DFT (r2SCAN) predicts that a Ba₃Ir₂O₉(10-10) slab in P-6m2 (remark: may be polar) has a surface energy of 0.7 J/m2.
DFT (r2SCAN) predicts that Be₂NiO₃ in P4₂/mmc has a bulk modulus of 222 GPa.
DFT (r2SCAN) gives Sc3Sb2Te in Cmcm a shear modulus of 44 GPa and a Young's modulus of 108 GPa.
DFT (r2SCAN) predicts that Re₂GaGe₂Si in P4mm has a volume of 14 Å³/atom.
DFT (r2SCAN) gives Sr2Bi2ZnTi3O12 in Cm a formation energy of -2.7 eV/atom.
DFT (r2SCAN) gives CuSF in P-1 a density of 4.49 g/cm³, an energy above competing phases of 49 meV/atom, a cohesive energy of 3.52 eV/atom and a states at Fermi level of 0.21 per eV per atom.
r²SCAN+rVV10 predicts that a TlBi₃Te₂I₆(001) slab in P-1 has a surface energy of 0.1 J/m2.
hybrid DFT (HSE06) predicts that CaZn₂TiTaN₅ in Cc has a calculated band gap of 3.5 eV.
Boltzmann equation in r²SCAN+rVV10 predicts that Al9Sb5Te6 in Pmm2 (temperature: 300) has a mean lattice thermal conductivity at 300 K by the Boltzmann equation in r2SCAN of 4.93 W/(m K), a lattice thermal conductivity in r2SCAN with dispersion forces at 300 K in the worst direction of 2.17 W/(m K), a ratio of the lattice thermal conductivity in r2SCAN with dispersion forces at 300 K in the best direction to that in the worst of 4.2, a mean width of the phonons, as a share of their frequency, in r2SCAN with dispersion forces at 300 K of 0.6 % and a share of the lattice thermal conductivity that is tunnelling between modes at 300 K by the Boltzmann equation in r2SCAN of 1.74 %.
r²SCAN+U gives WOF₂ in I4/mcm (remark: the magnetic order is undecided) a largest atomic moment of 0.94 μB, a magnetisation of 0.39 T and a size of the spin polarisation at Fermi level of 100 %.
r²SCAN+rVV10 gives Sc8Sb7Te in Fm-3m a net magnetic moment of 0.0 μB/atom.
DFT (r2SCAN) gives Ti₂O₂N in C2/c a density of 4.54 g/cm³, an energy above competing phases of 96 meV/atom, a cohesive energy of 6.65 eV/atom and a states at Fermi level of 0.43 per eV per atom.
Boltzmann equation in PET-MAD, on a structure that the potential relaxed and DFT didn't gives SrWSiN₄ in P6₃ (temperature: 300) a mean lattice thermal conductivity at 300 K by the Boltzmann equation in a learned potential of 1.17 W/(m K), a lattice thermal conductivity in its best direction at 300 K by the Boltzmann equation in a learned potential of 1.60 W/(m K), a ratio of the best direction's lattice thermal conductivity to the worst's at 300 K by the Boltzmann equation in a learned potential of 1.69, a mean lattice thermal conductivity with one isotope of each element at 300 K by the Boltzmann equation in a learned potential of 1.17 W/(m K), a mean width of the phonons, as a share of their frequency, at 300 K by the Boltzmann equation in a learned potential of 2.78 % and a share of the lattice thermal conductivity that is tunnelling between modes at 300 K by the Boltzmann equation in a learned potential of 45.58 %.
DFT (r2SCAN) gives Fe₇Te₆ in Cmm2 (remark: the magnetic order is undecided) a net magnetic moment of 0.0 μB/atom.
Boltzmann equation in r²SCAN predicts that NaCaTi₂W₂Co₄GeAs₅ in Pm (temperature: 300) has a mean lattice thermal conductivity at 300 K by the Boltzmann equation in r2SCAN of 8.03 W/(m K), a lattice thermal conductivity in r2SCAN at 300 K in the worst direction of 2.38 W/(m K), a ratio of the lattice thermal conductivity in r2SCAN at 300 K in the best direction to that in the worst of 4.7, a mean width of the phonons, as a share of their frequency, in r2SCAN at 300 K of 0.7 % and a share of the lattice thermal conductivity that is tunnelling between modes at 300 K by the Boltzmann equation in r2SCAN of 2.52 %.
DFT (r2SCAN) gives Al₂TeSe₄ in I4/m an electronic permittivity by r2SCAN of 7.98.
hybrid DFT (HSE06) predicts that NaZnGa3As2Se2 in P3m1 has a calculated least direct gap of 1.00 eV.
DFT (r2SCAN) gives K₆ThB₄₈ in Pm-3m a width of the clear window above the lowest plasmon of 0.51 eV, a width of the hyperbolic range of photon energy of 0.00 eV, a chroma C* of 27, a lightness L* of 43, a redness a* of -17 and a yellowness b* of -20.
phonons alone in r²SCAN, at 300 K predicts that Fe₅Co₅Al₆Si₄ in I-4 (spin-orbit: if heavy) has a phonon-limited resistivity at 300 K in r2SCAN, with any correction for spin-orbit coupling of 2.48 μΩ cm and a mean free path of electrons at 300 K in r2SCAN, with any correction for spin-orbit coupling of 118.8 nm.
DFT (r2SCAN) predicts that FeRuP₈ in C2 has a net magnetic moment of 0.0 μB/atom.
r²SCAN+rVV10 gives Pt3In2Sb in Cmcm a density of 12.86 g/cm³, an energy above competing phases of -17 meV/atom, a cohesive energy of 4.96 eV/atom and a states at Fermi level of 0.37 per eV per atom.
Meep, on r²SCAN gives Ca3La6BiP2S6 in R-3 a contrast of the mask's dense lines of 97.7 % and a mask's difference in best focus between two pitches of 5.5 nm.
DFT (LDA) gives a half-Heusler TiNiSb(100) slab (NSP calculation) a work function of 4.4 eV.
DFT (r2SCAN) predicts that MgAl2SiP4 in Pc has a shear modulus of 43 GPa and a Young's modulus of 111 GPa.